Calculated properties

Formula & Case & Theory & Remark & Molecular adsorption energy, E(surface + molecule) − E(surface) − E(molecule) [eV] \\
\hline
clean W(110) & H2 adsorbed on a full inhibitor layer of diethyl sulfide (bound by Et2S → C2H5S* + C2H5*; 2.7 per nm²), supercell area of 1.48 nm² & rev-vdW-DF2//r²SCAN+rVV10 & r2SCAN+rVV10 missed its lab check on layers' densities and losses; the reference surface relaxed to a lower form & -0.05 \\